r²SCAN+rVV10 gives a tetragonal BaTiO3(001) thin film (space group P4mm) with platinum (001) top and bottom electrodes shorted together (25 cation planes thick, ending in BaO, fcc Pt strained to fit the film, abrupt single-domain model, at the interface that the polarization points toward) (remark: not checked against measurements) a density of atomic contacts across the interface between film-side Ba and electrode-side Pt of 31.8 per nm², a minimum d(Ba–Pt) across the interface (film Ba, electrode Pt) of 3.15 angstrom and a ⟨d⟩ of Ba(film)–Pt(electrode) contacts of 3.98 angstrom.